Gold at a substitutional site adjacent to carbon at a substitutional site (AuSi–CSi) in c-silicon (charge 0, spin 1/2, about Cs symmetry, nucleus: Si with 4 Si at 2.35 to 2.38 Å, 5.86 Å from the atom with the most spin, mean of 2 alike) was studied in PBEsol on HSE06 geometries, where its Voronoi spin population of the atom equals 0.033 electrons.